Simulation summary

rev-vdW-DF2//r2SCAN+rVV10 predicts that the etch step (*Si)SiF3 + H2O(g) → *SiH + SiF3(OH)(g) (H2O breaking the last Si-Si back bond; once the site has reacted with 2 HF) on Si(111), with one H on each top Si atom (1.15 nm² cell) (remark: not checked against measurements) has a binding energy of the reactant on the surface before reaction (negative if bound) of -0.19 eV, an E_rxn, isolated reactants to isolated products of -1.25 eV, an energy of reaction from the isolated reactants to the adsorbed products, without desorption of -1.58 eV and a product desorption energy of 0.33 eV. rev-vdW-DF2//r2SCAN+rVV10 gives the reaction N-H* + Hf(NEtMe)4 → N-Hf(NEtMe)3* + HNEtMe (first ligand exchange) on β-Si₃N₄ (0001) surface with NH₂ and NH densities of 6.0 and 6.0 nm⁻², respectively (A = 1.50 nm² per surface cell) (remark: not checked against measurements) a pre-reaction adsorption energy, negative when bound of -0.83 eV, an energy of reaction between isolated reactants and isolated products of -0.45 eV, an energy of reaction from isolated reactants to isolated products, at the best site identified of -0.52 eV and an energy of reaction from isolated reactants to adsorbed products, before any product desorbs of -0.20 eV. HSE06-D3(BJ)//r2SCAN+rVV10 gives the ligand transfer F* + Si(CH3)4 → CH3* + SiF(CH3)3, which hands CH3 to a top Hf atom (originally bonded to 6 F) on (100) facet of HfF₄ (surface area of 1.52 nm² per cell) (remark: not checked against measurements) a binding energy of the reactant on the surface before reaction (negative if bound) of -0.57 eV, an E_rxn, isolated reactants to isolated products of 0.63 eV, an energy of reaction from the isolated reactants to the adsorbed products, without desorption of -0.31 eV and a product desorption energy of 0.94 eV. rev-vdW-DF2//r2SCAN+rVV10 gives the etch step (*O)SiF3 + CH3F(g) → *OCH3 + SiF4(g) (CH3F breaking the last Si-O back bond; once the site has reacted with 2 HF) on amorphous SiO₂ surface bearing 4.1 OH per square nanometer (surface Si with pre-reaction bonds to F of 1.56, 1.57 and 1.57 Å and to O of 1.60 Å, of which the 1.60 Å one breaks, lateral cell area 1.45 nm²) (remark: not checked against measurements; one patch of a glass that a learned potential made; one site of one small amorphous model; the surface is metastable, as it has a lower form) an initial-state adsorption energy E_ad (negative for binding) of -0.33 eV, an E(separated products) − E(separated reactants) of 0.05 eV, an energy of reaction for the most favourable site examined, with reactants and products at infinite separation of -0.15 eV and a ΔE_rxn from isolated reactants to adsorbed products (before desorption) of -0.19 eV. ωB97M-V//r2SCAN+rVV10 with a CCSD(T) cluster correction predicts that the reaction S-H* + SiMe3(NMe2) → S-SiMe3* + HNMe2 (first ligand exchange) on Ge(100)-(2×1) with each dimer carrying SH on one atom and H on the other, SH always on the same side of the row (A = 1.28 nm² per surface cell) (remark: not checked against measurements) has a pre-reaction adsorption energy, negative when bound of -0.54 eV, an energy of reaction between isolated reactants and isolated products of -0.46 eV, an energy of reaction from isolated reactants to adsorbed products, before any product desorbs of -0.84 eV and a desorption energy of the gaseous product of 0.39 eV. RPBE//r2SCAN+rVV10 predicts that the etch step (*Si)2(*SiH)GeF + HF(g) → (*Si)2GeF2 + *SiH2 (HF breaking the Ge-Si dimer bond) on Si0.5Ge0.5(100)-(2×1), with one H on each dimer atom (at a site where one Ge atom starts bonded to F at 1.76, Si at 2.40, Si at 2.41, Si at 2.45 Å, 1.22 nm² cell) (remark: not checked against measurements; one random arrangement of the alloy) has a binding energy of the reactant on the surface before reaction (negative if bound) of -0.17 eV and a reaction energy from the separated reactants to the product of -0.23 eV. HSE06-D3(BJ)//r2SCAN+rVV10 predicts that the ligand transfer F* + SiCl2(CH3)2 → Cl* + SiFCl(CH3)2, which hands Cl to a top Zn atom (originally bonded to 4 F and 1 O) on (101̄0) surface of fluorinated wurtzite-type ZnO, 11.9 F atoms/nm² (surface area of 1.34 nm² per cell) (remark: not checked against measurements; the surface is metastable, as it has a lower form) has a binding energy of the reactant on the surface before reaction (negative if bound) of -0.66 eV, an E_rxn, isolated reactants to isolated products of -1.02 eV, an energy of reaction from the isolated reactants to the adsorbed products, without desorption of -1.49 eV and a product desorption energy of 0.47 eV. RPBE//r2SCAN+rVV10 gives the etch step SF6(g) → F (on 1 Zr) + F (on 2 Zr) + SF4 (on 1 Zr), where the SF4 is held only through its F, with no bond from its S to the surface (SF6 breaking its S-F bond) on bare monoclinic ZrO2(-111) (1.33 nm² cell) (remark: not checked against measurements) a binding energy of the reactant on the surface before reaction (negative if bound) of 0.30 eV. rev-vdW-DF2//r2SCAN+rVV10 gives the ligand transfer F* + Sn(acac)2 → acac* + SnF(acac), which hands acac to a top Al atom (originally bonded to 4 F and 2 O) on AlOF in amorphous form (surface area of 1.39 nm² per cell) (remark: not checked against measurements; one site of one small amorphous model; the starting site has a lower form) a binding energy of the reactant on the surface before reaction (negative if bound) of -1.62 eV, an energy of reaction from the isolated reactants to the adsorbed products, without desorption of 0.50 eV and a ΔE_r between separated reactants and separated products, surface in its lowest-lying structure found of -0.81 eV. r2SCAN+rVV10 gives the etch step NF3(g) → F (on 1 Al) + NF2 (on 1 O) (NF3 breaking its N-F bond) on clean (0001)-oriented α-Al₂O₃ slab (surface area of 1.37 nm² per cell) (remark: not checked against measurements) a binding energy of the reactant on the surface before reaction (negative if bound) of -0.60 eV and a reaction energy from the separated reactants to the product of -2.00 eV. r2SCAN+rVV10 predicts that the etch step O3(g) → O (on 1 Ir) + O2 (on 2 Ir) (O3 breaking its O-O bond) on bare iridium (111) facet (surface area of 1.02 nm² per cell) (remark: not checked against measurements) has a binding energy of the reactant on the surface before reaction (negative if bound) of -2.90 eV. HSE06-D3(BJ)//r2SCAN+rVV10 predicts that the reaction Ru(chd)(CO)3 → Ru(chd)(CO)2* + CO (neutral ligand's displacement; chd = 1,3-cyclohexadiene) on hydroxylated m-HfO₂(1̄11) (2.3 terminal OH nm⁻², 2.3 bridging OH nm⁻²) (A = 1.31 nm² per surface cell) (remark: not checked against measurements) has a pre-reaction adsorption energy, negative when bound of -1.02 eV, an energy of reaction between isolated reactants and isolated products of 0.22 eV, an energy of reaction from isolated reactants to isolated products, at the best site identified of 0.08 eV, an energy of reaction from isolated reactants to adsorbed products, before any product desorbs of -0.02 eV and a desorption energy of the gaseous product of 0.24 eV. HSE06-D3(BJ)//r2SCAN+rVV10 gives the reaction H2S(g) → SH* + H* (dissociative adsorption) at the two atoms of one dimer (bare As and bare As) on clean (001) surface of GaAs in the β2(2×4) structure (first-layer dimer, supercell area 2.55 nm²) (remark: not checked against measurements; the adsorbed state is at another site) a pre-reaction adsorption energy, negative when bound of -0.89 eV. RPBE//r2SCAN+rVV10 predicts that the ligand transfer F* + CCl4 → Cl* + CFCl3, which hands Cl to a top Al atom (originally bonded to 6 F) on sixfold-coordinated site on the α-AlF₃ (011̄2) surface (surface area of 1.92 nm² per cell) (remark: not checked against measurements) has a binding energy of the reactant on the surface before reaction (negative if bound) of 0.40 eV, an E_rxn, isolated reactants to isolated products of 0.20 eV, an energy of reaction from the isolated reactants to the adsorbed products, without desorption of 0.58 eV and a product desorption energy of -0.39 eV. ωB97M-V//r2SCAN+rVV10 predicts that the reaction Ga(CH3)3(g) + H* → Ga(CH3)2* + CH4(g) (exchange with a surface group; the molecule's C atom bonds to the surface group's H atom, and the rest of the molecule stays on the surface) at a surface N atom on H-covered AlN(000-1) (H on three top atoms in four, 1.00 nm² cell) (remark: not checked against measurements) has a pre-reaction adsorption energy, negative when bound of -1.77 eV, an energy of reaction between isolated reactants and isolated products of -1.03 eV and an energy of reaction from isolated reactants to adsorbed products, before any product desorbs of -0.95 eV. HSE06-D3(BJ)//r2SCAN+rVV10 predicts that the etch step *Mg + *OH + HF(g) → *Mg-F + H2O(g) (HF turning OH into H2O; once the site has reacted with 1 HF) on (100) face of MgO with no preadsorbed species (simulation cell of 1.41 nm²) (remark: not checked against measurements) has an initial-state adsorption energy E_ad (negative for binding) of -1.22 eV and an E(separated products) − E(separated reactants) of -0.20 eV.